Simulation summary

HSE06 run on wurtzite GaN (P63mc), Mn on Ga's site next to interstitial Be, charge +1, spin 5/2, about Cs symmetry, nucleus: Ga with 4 N at 1.91 to 1.97 Å, 3.21 Å from the atom with the most spin (remark: the isotropic part lacks core polarization) finished: isotropic ⁶⁹Ga hyperfine coupling a = 12.7 MHz, axial ⁶⁹Ga hyperfine coupling b (A∥ = a + 2b) = 0.92 MHz
PBEsol on HSE06 geometries run on beta-Ga2O3 (C2/m), Cl on O's site next to Li on Ga's site, charge +1, spin 1, on the Ga site with 4 O at a mean 1.84 Å and the O site with 3 Ga at a mean 1.91 Å, about Cs symmetry, nucleus: Ga with 4 O at 1.82 to 1.89 Å, 1.89 Å from the atom with the most spin, mean of 2 alike (remark: the isotropic part lacks core polarization) finished: isotropic ⁶⁹Ga hyperfine coupling a = -32.4 MHz, axial ⁶⁹Ga hyperfine coupling b (A∥ = a + 2b) = 0.75 MHz
r2SCAN on HSE06 geometries run on zinc-blende gallium monoarsenide, palladium replacing gallium (Pd_Ga), charge -1, spin 1, about C3v symmetry, nucleus: Ga with 4 As at 2.42 to 2.46 Å, 4.09 Å from the atom with the most spin, mean of 3 alike (remark: the ground state is unsure; sensitive to the k-mesh; rough, as it's sensitive to the k-mesh; the isotropic part lacks core polarization; in a test radical the isotropic part was over 25% off the all-electron value) finished: isotropic ⁶⁹Ga hyperfine coupling a = -12.6 MHz, axial ⁶⁹Ga hyperfine coupling b (A∥ = a + 2b) = -0.19 MHz
DD-PBE0 on HSE06 geometries run on zinc-blende gallium monophosphide, hydrogen–vacancy defect pair (H_i–V_Ga), charge 0, spin 1, about C3v symmetry, nucleus: Ga with 4 P at 2.36 Å, 4.6 Å from the atom with the most spin, mean of 3 alike (remark: the isotropic part lacks core polarization) finished: isotropic ⁶⁹Ga hyperfine coupling a = -5.17 MHz, axial ⁶⁹Ga hyperfine coupling b (A∥ = a + 2b) = -0.13 MHz
PBEsol on HSE06 geometries run on argutite (germanium(IV) oxide), gallium–gallium defect pair (Ga_Ge–Ga_Ge), charge 0, spin 1, about Cs symmetry, nucleus: Ga with 6 O at 1.87 to 2.08 Å, part of the defect, 2.04 Å from the atom with the most spin (remark: not a gapped ground state in this method; the isotropic part lacks core polarization) finished: isotropic ⁶⁹Ga hyperfine coupling a = -31.2 MHz, axial ⁶⁹Ga hyperfine coupling b (A∥ = a + 2b) = -0.46 MHz
r2SCAN on HSE06 geometries run on monoclinic indium gallium zinc oxide (P2/m), lithium–hafnium defect pair (Li_Zn–Hf_In), Ga and Zn ordered in rows, charge +1, spin 1/2, on the In site with 6 O at a mean 2.19 Å, about C1 symmetry, nucleus: Ga with 5 O at 1.86 to 2.11 Å, 1.97 Å from the atom with the most spin, the higher in isotropic coupling's size of 2 such (remark: the isotropic part lacks core polarization; in a test radical the isotropic part was over 25% off the all-electron value) finished: isotropic ⁶⁹Ga hyperfine coupling a = -61.2 MHz, axial ⁶⁹Ga hyperfine coupling b (A∥ = a + 2b) = -1.18 MHz